formula & symmetry & case & functional & result \\
\hline
intermetallic SrNi2 & P-3m1 & - & r2SCAN+rVV10 & ρ 5.26 g cm⁻³; energy above the convex hull of competing phases 16 meV/atom; atomization energy per atom 3.93 eV per atom; Fermi-level density of states 0.64 per eV per atom \\
Pd2CuAg & P4/mmm & (102) surface & RPA, on RPBE's structures & E_ads(O) from the RPA 1.10 eV \\
Sr2MnTiO6 & Fm-3m & - & r2SCAN+rVV10 & volume 11.3 Å^3/atom \\
As3Ga2In2LiSe2 & I-4m2 & - & r2SCAN+rVV10 & magnetic moment per atom 0.00 Bohr magnetons per atom \\